* rhombohedral ordered Mg0.5Zn0.5Te(11-20) [R3m], t_film = 4.4 Å: GGA-PBEsol mean distance to the nearest neighbour 2.599 Å, distance between the film's outermost nuclei 2.868 Å, shortest distance between two atoms 2.552 Å
* CaLi2, (10-10) thin film, ≈11 Å thick, Ca → Ba substitution at the outermost Ca sites: GGA-PBEsol mean distance to the nearest neighbour 3.139 Å, height between the outermost atoms 9.596 Å, distance from a replaced site to the nearest atom of the rest of the film 3.587 Å
* TiSi, (001) film, about 10 Å thick, with Pt for the outermost Si: GGA-PBE mean distance to the nearest neighbour 2.486 Å, height between the outermost atoms 9.185 Å, distance from a replaced site to the nearest atom of the rest of the film 2.439 Å
* trigonal Al2Cu2Ga(11-20) [P3m1], t_film = 8.2 Å: GGA-PBEsol mean distance to the nearest neighbour 2.474 Å, distance between the film's outermost nuclei 6.562 Å, shortest distance between two atoms 2.453 Å
* tetragonal As2MgO6(100) [P4_2/mnm], t_film = 8.9 Å: GGA-PBEsol mean distance to the nearest neighbour 1.822 Å, distance between the film's outermost nuclei 8.868 Å, shortest distance between two atoms 1.684 Å
* TiIrSi2 [P21/m], (010) surface, 4.0 Å film: GGA-PBEsol mean distance to the nearest neighbour 2.487 Å, distance between the film's outermost nuclei 2.619 Å, shortest distance between two atoms 2.439 Å
* cubic NbRu2Ti(110) [Fm-3m], t_film = 6.6 Å: r2SCAN meta-GGA mean distance to the nearest neighbour 2.634 Å, distance between the film's outermost nuclei 4.525 Å, shortest distance between two atoms 2.562 Å
* trigonal ordered InAs0.5Sb0.5(11-20) [P3m1], t_film = 9.0 Å: GGA-PBE mean distance to the nearest neighbour 2.706 Å, distance between the film's outermost nuclei 7.687 Å, shortest distance between two atoms 2.637 Å
* InY2AlN4 [P3m1], (11-20) surface, 5.4 Å film: GGA-PBEsol mean distance to the nearest neighbour 2.026 Å, distance between the film's outermost nuclei 3.815 Å, shortest distance between two atoms 1.805 Å
* monoclinic ordered Hg0.25Zn0.75S(010) [Cm], t_film = 5.9 Å: GGA-PBE mean distance to the nearest neighbour 2.326 Å, distance between the film's outermost nuclei 4.431 Å, shortest distance between two atoms 2.269 Å
* rock-salt PbTe(110) [Fm-3m], t_film = 9.2 Å: GGA-PBEsol mean distance to the nearest neighbour 3.032 Å, distance between the film's outermost nuclei 7.079 Å, shortest distance between two atoms 3.025 Å
* α-Ta(110), t_film = 9.4 Å: GGA-PBE mean distance to the nearest neighbour 2.790 Å, distance between the film's outermost nuclei 6.832 Å, shortest distance between two atoms 2.790 Å
* SnZnSe2 [R3m], sheet, 4 layers: PBE+D3(BJ) mean distance to the nearest neighbour 2.564 Å, height between the outermost atoms 28.38 Å, mean spacing of the layers 7.832 Å
* tetragonal AsClFe2 [P4mm], atomically thin sheet, 3 monolayers: rev-vdW-DF2 mean distance to the nearest neighbour 2.425 Å, height between the outermost atoms 15.51 Å, mean spacing of the layers 6.033 Å
* monoclinic ordered In0.6Al0.2Ga0.2As(010) [Cm], t_film = 6.3 Å: GGA-PBEsol mean distance to the nearest neighbour 2.510 Å, distance between the film's outermost nuclei 4.791 Å, shortest distance between two atoms 2.424 Å
* B4 OZn(11-20), t_film = 9.9 Å: GGA-PBE mean distance to the nearest neighbour 1.951 Å, distance between the film's outermost nuclei 8.239 Å, shortest distance between two atoms 1.887 Å
* monoclinic Ba2Bi2O2Se3(010) [C2/m], t_film = 6.2 Å: GGA-PBEsol mean distance to the nearest neighbour 2.440 Å, distance between the film's outermost nuclei 4.652 Å, shortest distance between two atoms 2.043 Å
* tetragonal Li3PS2Se2(100) [P-42_1m], t_film = 6.2 Å: GGA-PBE mean distance to the nearest neighbour 2.243 Å, distance between the film's outermost nuclei 5.735 Å, shortest distance between two atoms 2.037 Å
* rhombohedral Hf2S6Zr [R-3], atomically thin sheet, 2 monolayers: PBE+D3(BJ) mean distance to the nearest neighbour 2.541 Å, height between the outermost atoms 8.690 Å, mean spacing of the layers 5.775 Å
* hexagonal CTi(0001) [P6_3/mmc], t_film = 8.6 Å: GGA-PBE mean distance to the nearest neighbour 2.077 Å, distance between the film's outermost nuclei 6.353 Å, shortest distance between two atoms 2.067 Å
* rhombohedral S3Se3TiZr2 [R3], atomically thin sheet, 1-layer slab: PBE+D3(BJ) mean distance to the nearest neighbour 2.513 Å, height between the outermost atoms 3.021 Å, lattice constant a 6.270 Å
* Cu [Fm-3m], (110) surface, 18.9 Å film: GGA-PBEsol mean distance to the nearest neighbour 2.498 Å, distance between the film's outermost nuclei 17.53 Å, shortest distance between two atoms 2.453 Å
* orthorhombic Mg2S3Sn(010) [Immm], t_film = 13.7 Å: GGA-PBEsol mean distance to the nearest neighbour 2.617 Å, distance between the film's outermost nuclei 11.16 Å, shortest distance between two atoms 2.550 Å
* CoPtSi2 [P21], (001) surface, 4.7 Å film: GGA-PBEsol mean distance to the nearest neighbour 2.327 Å, distance between the film's outermost nuclei 2.835 Å, shortest distance between two atoms 2.291 Å
* hexagonal NbSi2(0001), t_film = 6.6 Å: GGA-PBEsol mean distance to the nearest neighbour 2.579 Å, distance between the film's outermost nuclei 4.453 Å, shortest distance between two atoms 2.552 Å
* orthorhombic NbO4Ti(100) [Cmmm], t_film = 13.1 Å: DFT-LDA mean distance to the nearest neighbour 1.886 Å, distance between the film's outermost nuclei 12.65 Å, shortest distance between two atoms 1.799 Å
* orthorhombic AlAsB2P2(010) [Imm2], t_film = 3.4 Å: GGA-PBEsol mean distance to the nearest neighbour 1.990 Å, distance between the film's outermost nuclei 5.492 Å, shortest distance between two atoms 1.872 Å
* tetragonal NbP(110) [I4_1md], t_film = 7.0 Å: GGA-PBEsol mean distance to the nearest neighbour 2.449 Å, distance between the film's outermost nuclei 5.965 Å, shortest distance between two atoms 2.376 Å
* tetragonal CN4Nb5(110) [I4/m], t_film = 4.9 Å: GGA-PBEsol mean distance to the nearest neighbour 2.086 Å, distance between the film's outermost nuclei 3.934 Å, shortest distance between two atoms 2.044 Å
* orthorhombic GaNbO4(010) [Cmmm], t_film = 10.0 Å: GGA-PBEsol mean distance to the nearest neighbour 1.949 Å, distance between the film's outermost nuclei 9.164 Å, shortest distance between two atoms 1.907 Å
* trigonal ordered Sc0.5Ga0.5N(11-20) [P3m1], t_film = 6.8 Å: GGA-PBE mean distance to the nearest neighbour 1.945 Å, distance between the film's outermost nuclei 5.261 Å, shortest distance between two atoms 1.875 Å
* 2H-SSeW, atomically thin sheet, 2 monolayers: r²SCAN+D3(BJ) mean distance to the nearest neighbour 2.451 Å, height between the outermost atoms 9.619 Å, mean spacing of the layers 6.391 Å